Compound  Symmetry  Case  Theory  Remark  Result
AlCo2La  No. 166  -  DFT (PBEsol)  doubtful: it relaxed to a cell whose proportions differ from the given one's by over 8%  net moment 0.24 μB/atom
Al3GaInScP6  No. 143  -  r2SCAN+D3(BJ)-ATM  -  volume 22.0 Å³/atom
InLiTe2  No. 164  6 GPa  DFT-LDA  without LO-TO splitting  top optical phonon 314 cm-1
Al4P2AsSb  No. 38  -  DFT (PBEsol)  -  energy of formation -0.38 eV/atom
AlAu  Cm  -  HSE12s+SOC  -  density of states within about 0.2 eV of the Fermi level 0.218 states/eV per atom
Cd2GeSe4  I-42m  +2.4% biaxial strain in the (001) plane  HSE06 hybrid DFT  -  calculated smallest direct gap 2.323 eV
WLaBaNaO6  No. 216  -  vdW-DF2  -  volume 16.7 Å³/atom
AlHg2AgTe4  No. 121  -  PET-OMat-S (machine-learned potential)  -  bulk modulus 36 GPa
SrPdH6  R-3m  -  HSE06 hybrid DFT  -  lattice constant a 4.836 Å; lattice constant c 12.34 Å; density 3.989 g/cm³; mean distance to the nearest neighbour 1.747 Å
β-PbO2  P42/mnm  +1.5% uniaxial strain along [100]  MACE-MPA-0 (machine-learned potential)  -  energy relative to the unstrained cell 0.587 meV/atom; uniaxial stress, positive in tension 0.855 GPa
Mg2CdTe3  Cmc21  -  PET-OMAD-S (machine-learned potential)  -  energy of formation -0.67 eV/atom
Y2Co2In  Immm  -  PET-OMat-S (machine-learned potential)  -  bulk modulus 85 GPa
SrBa2NP  No. 123  -  optPBE-vdW  -  lowest optical phonon at the zone centre (negative if imaginary) -88.15 cm⁻¹
Ni2MoMgC  No. 123  at the lattice parameters of MgFeNi2C  PET-OMat-S (machine-learned potential)  -  lowest optical phonon at the zone centre (negative if imaginary) -213.0 cm⁻¹
Sc3Tl2InTe6  C2/m  -  DFT (PBEsol)  -  volume 29.7 Å³/atom
Y2PtSi  Amm2  -  r2SCAN meta-GGA  -  calculated band gap 0.00 eV